Calculated properties

## trigonal Mg6PtAg2 (space group #164), (10-11)-oriented surface, t_film = 11.0 Å
r2SCAN meta-GGA results
surface energy γ: 0.93 J m-2